DFT results

1. CuAlAs4 in Pc: HSE06, of the electrons alone, at long wavelengths birefringence 0.126, refractive index 3.280